Calculated properties

r2SCAN+rVV10 predicts that the etch step (*Ge)2(*GeH)Si(OH) + HBr(g) → (*Ge)2SiBr(OH) + *GeH2 (HBr breaking the Si-Ge dimer bond) on slab of Si0.5Ge0.5(100) with OH and H bonded to the Si and Ge atoms of each dimer, respectively, on alternating sides of the row (Si site with initial bond lengths Si-O 1.66 Å and Si-Ge 2.39, 2.39, 2.46 Å, breaking the 2.46 Å bond, 1.22 nm² cell) (remark: one random arrangement of the alloy) has a final-state length of the newly formed Si–Br bond of 2.25 Å and a final-state length of the newly formed Ge–H bond of 1.53 Å.